First-principles data

* amorphous InGaZnO4 of low density (5.24 g/cm³), O atom (bonded to 2 In and 2 Zn; 3.96 Å from the defect) at an O vacancy (charge 0; the missing O was bonded to 2 In and 2 Zn; nearest metals In at 1.5 Å, Zn at 2.3 Å, In at 2.3 Å, Zn at 3.3 Å and Ga at 3.4 Å): r2SCAN (remark: such values missed their lab check; a learned potential made the glass) quadrupole coupling C_Q of ¹⁷O 4.31 MHz, field-gradient asymmetry η 0.37